First-principles data

* Ca2TiIr3 (P63/mmc), Ta substituting for Ti, 1 in 6: DFT (LDA) (remark: doubtful: it includes the strain energy of another functional's geometry) substitution energy 0.39 eV
* Ti3Mo3Ru7 (R3m, no. 160), tungsten at the molybdenum position (next to 4 Mo and 12 Ru), site fraction 1/12: r2SCAN+SOC substitution energy 0.12 eV